Computed values

Task: estimate the DFT (PBEsol) result for a kink in the step along [1-11] on the (110) surface of NiAl (Pm-3m) (no reconstruction, vicinal (6 5 -2) cell with kinks every 8.3 Å along the step and 7.7 Å terraces, kink holding 0.5 more Al atoms than bulk plus terraces).
Answer: lowering of the kink energy by relaxation -83 meV and number of missing neighbours per kink (within 2.98 Å, beyond the straight step's) 1.33